First-principles data

compound  system  functional  remark  result
amorphous InGaZnO4  Zn atom (bonded to 4 O; 2.46 Å from the defect) at interstitial H (charge +1; as a hydroxyl; nearest metals Zn at 2.3 Å, Zn at 2.5 Å, In at 2.5 Å, In at 2.6 Å and In at 2.8 Å)  r²SCAN  such values missed their lab check; a learned potential made the glass  ⁶⁷Zn NMR quadrupolar coupling parameter C_Q -22.5 MHz; η (EFG) 0.49
amorphous In-Zn oxide (In:Zn = 1:2)  Zn atom (bonded to 4 O; 3.96 Å from the defect) at interstitial H (charge +1; as a hydroxyl; nearest metals Zn at 2.4 Å, Zn at 2.6 Å, Zn at 2.6 Å, In at 2.7 Å and Zn at 2.8 Å)  HSE06 on r2SCAN geometries  such values missed their lab check; a learned potential made the glass; the sign means little, as η is near 1  ⁶⁷Zn NMR quadrupolar coupling parameter C_Q 21.9 MHz
amorphous ternary oxide containing indium and zinc in a mole ratio of 1 to 1  Zn atom (bonded to 5 O at 1.95 to 2.27 Å), defect-free, melt-quenched sample 3  r2SCAN with semicore states  such values missed their lab check; a learned potential made the glass; the sign means little, as η is near 1  ⁶⁷Zn NMR quadrupolar coupling parameter C_Q 19.4 MHz
amorphous ternary oxide containing indium and zinc in a mole ratio of 1 to 3  Zn atom (bonded to 4 O; 3.62 Å from the defect) at interstitial H (charge +1; as a hydroxyl; nearest metals Zn at 2.5 Å, Zn at 2.5 Å, Zn at 2.6 Å, Zn at 2.6 Å and Zn at 2.6 Å)  HSE06 on r2SCAN geometries  such values missed their lab check; a learned potential made the glass; includes a lasting rearrangement of the glass  ⁶⁷Zn NMR quadrupolar coupling parameter C_Q -11.5 MHz
amorphous Ga-Zn oxide (Ga:Zn = 1:5)  Zn atom (bonded to 4 O; 3.27 Å from the defect) at interstitial H (charge -1; as H on metal; nearest metals Zn at 1.7 Å, Zn at 1.8 Å, Zn at 2.6 Å, Zn at 3.3 Å and Zn at 3.3 Å)  HSE06 on r2SCAN geometries  such values missed their lab check; a learned potential made the glass; usually not the lowest form at this charge; the sign means little, as η is near 1  ⁶⁷Zn NMR quadrupolar coupling parameter C_Q -27.1 MHz
amorphous InGaZnO_x (In/Ga/Zn molar ratio 1/1/2)  Zn atom (bonded to 4 O and 1 H; to 4 O without the defect; 1.70 Å from the defect) at an O vacancy holding one H (charge +1; as H on metal; the missing O was bonded to 1 In and 2 Zn; nearest metals Zn at 1.8 Å, Zn at 1.9 Å, In at 2.8 Å, Zn at 2.8 Å and Zn at 3.3 Å)  HSE06 on r2SCAN geometries  such values missed their lab check; a learned potential made the glass  ⁶⁷Zn NMR quadrupolar coupling parameter C_Q 29.6 MHz
amorphous In-Zn oxide (In:Zn = 1:5)  Zn atom (bonded to 4 O; 2.58 Å from the defect) at interstitial H (charge +1; as a hydroxyl; nearest metals Zn at 2.5 Å, Zn at 2.5 Å, Zn at 2.6 Å, Zn at 2.7 Å and Zn at 2.8 Å)  r²SCAN  such values missed their lab check; a learned potential made the glass; includes a lasting rearrangement of the glass  ⁶⁷Zn NMR quadrupolar coupling parameter C_Q 24.8 MHz; η (EFG) 0.56
amorphous InGaZnO_x (In/Ga/Zn molar ratio 2/1/2)  Zn atom (neighbours O at 1.93, 1.97 and 2.01 Å; H at 1.62 Å; nearest metal Zn at 3.00 Å; 1.62 Å from the defect) at interstitial H (charge -1; as H on metal; nearest metals Zn at 1.6 Å, In at 2.1 Å, Zn at 2.5 Å, Ga at 2.5 Å and Zn at 3.2 Å)  r²SCAN  such values missed their lab check; a learned potential made the glass; usually not the lowest form at this charge; includes a lasting rearrangement of the glass  ⁶⁷Zn NMR quadrupolar coupling parameter C_Q 19.4 MHz; η (EFG) 0.65
amorphous InGaZnO_x (In/Ga/Zn molar ratio 2/1/1)  Zn atom (bonded to 3 O; 3.80 Å from the defect) at an O vacancy holding one H (charge +1; as H on metal; the missing O was bonded to 1 In, 1 Ga and 1 Zn; nearest metals Ga at 1.8 Å, In at 2.3 Å, Zn at 2.6 Å, Ga at 3.3 Å and Zn at 3.5 Å)  LAK on r2SCAN geometries  such values missed their lab check; a learned potential made the glass  ⁶⁷Zn NMR quadrupolar coupling parameter C_Q 54.0 MHz
amorphous InGaZnO_x (In/Ga/Zn molar ratio 1/1/4)  Zn atom (bonded to 4 O at 1.88 to 2.04 Å), defect-free, melt-quenched sample 4  LAK on r2SCAN geometries  such values missed their lab check; a learned potential made the glass  ⁶⁷Zn NMR quadrupolar coupling parameter C_Q 24.6 MHz
amorphous ternary oxide containing gallium and zinc in a mole ratio of 1 to 1  Zn atom (bonded to 4 O; 2.49 Å from the defect) at interstitial H (charge -1; as a hydroxyl; nearest metals Zn at 2.5 Å, Ga at 2.6 Å, Zn at 2.6 Å, Zn at 2.6 Å and Zn at 2.6 Å)  HSE06 on r2SCAN geometries  such values missed their lab check; a learned potential made the glass; it may ionize in a larger cell; metals trap two of the electrons, and in HSE06 such forms are almost never as stable as charge +1; includes a lasting rearrangement of the glass  ⁶⁷Zn NMR quadrupolar coupling parameter C_Q -16.2 MHz
amorphous InGaZnO_x (In/Ga/Zn molar ratio 4/2/3)  Zn atom (bonded to 4 O; 3.89 Å from the defect) at an O vacancy holding two H (charge 0; as two H on metals; the missing O was bonded to 3 In; nearest metals In at 1.9 Å, In at 2.2 Å, In at 2.3 Å, Zn at 2.9 Å and Zn at 3.2 Å)  r²SCAN  such values missed their lab check; a learned potential made the glass  ⁶⁷Zn NMR quadrupolar coupling parameter C_Q 15.5 MHz; η (EFG) 0.68
amorphous In-Ga-Zn oxide (In:Ga:Zn = 1:3:2)  Zn atom (neighbours O at 1.91, 1.92 and 2.02 Å; H at 1.87 Å; nearest metal Ga at 2.96 Å; 1.87 Å from the defect) at interstitial H (charge -1; as H on metal; nearest metals Zn at 1.9 Å, In at 1.9 Å, Ga at 2.6 Å, In at 2.8 Å and Zn at 2.8 Å)  LAK on r2SCAN geometries  such values missed their lab check; a learned potential made the glass; usually not the lowest form at this charge; includes a lasting rearrangement of the glass  ⁶⁷Zn NMR quadrupolar coupling parameter C_Q -33.1 MHz; η (EFG) 0.84
amorphous InGaZnO_x (In/Ga/Zn molar ratio 1/3/6)  Zn atom (bonded to 4 O at 1.97 to 2.04 Å), defect-free, melt-quenched sample 3  HSE06 on r2SCAN geometries  such values missed their lab check; a learned potential made the glass  ⁶⁷Zn NMR quadrupolar coupling parameter C_Q 18.4 MHz
amorphous InGaZnO_x (In/Ga/Zn molar ratio 3/1/2)  Zn atom (bonded to 4 O at 1.90 to 2.02 Å), defect-free, melt-quenched sample 6  LAK on r2SCAN geometries  such values missed their lab check; a learned potential made the glass  ⁶⁷Zn NMR quadrupolar coupling parameter C_Q -20.2 MHz